Computed values

According to harmonic transition-state theory on r²SCAN+rVV10//rev-vdW-DF2, dissociation of adsorbed Ir(acac)(CO)₂ into Ir(acac)(CO)* and CO* on iridium(211) bearing a CH₃ precoverage of 6.6 nm⁻² (1.82 nm² cell, acac: acetylacetonate) (remark: the same calculation in rev-vdW-DF2 missed its lab check on clean surfaces' barriers; may be too fast, as any rise to the separated fragments isn't counted) has a log10 of the forward rate constant in s⁻¹ (200 °C) of 12.1, a log10 of the forward rate constant in s⁻¹ (300 °C) of 12.3, a log10 of the forward rate constant in s⁻¹ (400 °C) of 12.3 and a log10 of the reaction probability per collision from the gas (300 °C, if the layer doesn't block it) of 0.0.